DFT results

* BaSr3Mg2As3P [Cm]: DFT (PBEsol) (remark: doubtful) ε(0) 16.0
* In$_2$ScN$_3$ [#71]: DFT (PBEsol) ε(0) 49.9
* Pb2SiS4 [Ama2]: DFT (PBEsol) ε(0) 29.3
* AlCuSeTe [#9]: DFT (PBEsol) (remark: doubtful) ε(0) 11.2